DFT results

Calculations on a single W adatom on the Ru_0.75In_0.25 top layer of Ru(0001) with DFT (PBEsol) (remark: the added element's arrangement is assumed) yield a distance to the nearest Ru atom (at its lowest site) of 2.33 Å, a height above the clean surface's outermost atom (at its lowest site) of 1.01 Å, a Bader charge (at its lowest site) of 0.41 e and a magnitude of its Hirshfeld spin moment (at its lowest site) of 0.00 μB.